rev-vdW-DF2 predicts that NH3* dissociation into NH2* + H* on the Rh(211) surface at an acac coverage of 1.7 nm⁻² (1.78 nm² cell, acac: acetylacetonate) has a N-H distance in the transition state (breaking bond) of 1.43 Å, a magnitude of the transition state's imaginary frequency (rigid slab) of 1101 cm-1, a net Bader charge on the adsorbate in the transition state of -0.04 e and a zero-point correction to the forward barrier of -0.18 eV.
HISS + transition-state theory with a kT/h prefactor gives a regular O atom near the interface of nitrided SiO2 on the polar faces of 4H-SiC (1.0 Å into the amorphous SiO2 from interface 1, the Si face, (0001), of 4H-SiC against nitrided SiO2, total charge +1, reaction: H in a bond of the channel → H on the interface's O) (remark: one path at one site in one model; not checked against measurements) a log10 of the zero-point-corrected forward rate per second (at 125 °C) of 4.0, a log10 of the zero-point-corrected forward rate per second (at 400 °C) of 7.9, a log10 of the zero-point-corrected reverse rate per second (at 125 °C) of -6.2 and a log10 of the zero-point-corrected reverse rate per second (at 400 °C) of 1.8.
HSE06 on r2SCAN+rVV10 geometries gives antipolar orthorhombic (Pbca) ZrO2 with La on 6.25% of the cation sites and Nb on 6.25% of the cation sites (clamped to the polar phase's (001) plane at -2% biaxial strain, in its own lowest orientation, one quasi-random Zr28La2Nb2O64 cell) (remark: not checked against measurements) a highest filled level relative to the polar Pca21 film's (aligned at the anions) of -0.08 eV and a lowest empty level relative to the polar Pca21 film's (aligned at the anions) of -0.17 eV.
DFT-r2SCAN predicts that a Ga atom (bonded to 4 O; 3.22 Å from the defect) at an O vacancy (charge 0; the missing O was bonded to 4 Zn; nearest metals Zn at 1.6 Å, Zn at 1.7 Å, Zn at 1.9 Å, Zn at 2.4 Å and Zn at 3.1 Å) in amorphous gallium-zinc oxide (1:5 Ga:Zn) (remark: not checked against measurements; a learned potential made the glass; with the core hole its sign may differ) has an initial-state Ga 1s binding-energy shift (relative to its element's mean in the defect-free film) of -0.66 eV and an initial-state Ga 1s binding-energy shift (relative to the same atom without the defect) of -0.32 eV.
r2SCAN+rVV10 gives a wurtzite-phase AlN(0001) film with top and bottom RhAl(110) electrodes shorted together (8 cation planes thick, CsCl-type RhAl strained to fit the film, abrupt single-domain model, polarized from bottom to top, with one N moved from the film's outermost layer into the electrode at the bottom interface, one per 83 Å², neutral cell, planes counted from the interface that the polarization points away from) (remark: not checked against measurements; the electrode is strained by up to 6.4%; an electrode reconstructed) a defect-induced band shift relative to the Fermi level in cation plane 1 of -0.05 eV, a defect-induced band shift relative to the Fermi level in cation plane 2 of 0.01 eV, a defect-induced band shift relative to the Fermi level in cation plane 3 of 0.01 eV, a defect-induced band shift relative to the Fermi level in cation plane 4 of 0.01 eV, a defect-induced band shift relative to the Fermi level in cation plane 5 of 0.01 eV and a defect-induced band shift relative to the Fermi level in cation plane 6 of 0.02 eV.
DD-PBE0 + transition-state theory with r2SCAN prefactors predicts that oxygen vacancy in amorphous mixed In–Nb oxide, metal ratio In:Nb = 5:1 (mean over sites) (remark: a learned potential made the glass; not checked against measurements; only 5 of 12 sites gave a value; in r2SCAN it would probably ionise first at most sites; a larger cell would probably lower r2SCAN's barrier at most sites) has a log10 of the lowest-barrier hop's rate per second (charge 0, the vacancy moves, at 100 °C) of -7.6, a log10 of the lowest-barrier hop's rate per second (charge 0, the vacancy moves, at 250 °C) of -1.5 and a log10 of the lowest-barrier hop's rate per second (charge 0, the vacancy moves, at 400 °C) of 1.8.
r2SCAN with half a core hole predicts that an O atom (neighbours Ga at 1.85 Å (which has 4 O), Ga at 1.94 Å (5 O), Ga at 1.99 Å (4 O), Ga at 2.25 Å (5 O)) in amorphous gallium-zinc oxide (2:1 Ga:Zn) (defect-free, quenched sample 4, 1 eV broadening, energy scale calibrated to ZnO's measured peak) (remark: not checked against measurements; a learned potential made the glass) has a peak cross-section of the O K-edge absorption (1st of 4 peaks) of 1.24 Mb, a peak cross-section of the O K-edge absorption (2nd of 4 peaks) of 1.02 Mb, a peak cross-section of the O K-edge absorption (3rd of 4 peaks) of 1.15 Mb and a peak cross-section of the O K-edge absorption (4th of 4 peaks) of 0.46 Mb.
DFT-r2SCAN predicts that an Re atom occupying an Ru site in amorphous Ru50Zr50 (mean over sites) (remark: not checked against measurements; a learned potential made the glass) has a substitution energy (against bulk Re and bulk Ru) of 0.99 eV.